DFT results

alpha-quartz silicon(IV) oxide, pair made of interstitial hydrogen and substitutional aluminum on the silicon site, charge 0, C1 symmetry, local vibrational mode: the only one, mainly a stretch of O-H by DFT-r2SCAN -> single-mode anharmonic fundamental ν01 3316 cm^-1, anharmonic v = 0 → 2 transition wavenumber 6417 cm^-1, anharmonic v = 0 → 1 transition wavenumber on deuteration (H → D) 2456 cm^-1, anharmonic H/D frequency ratio 1.351, relative anharmonic shift from the harmonic wavenumber -5.7 %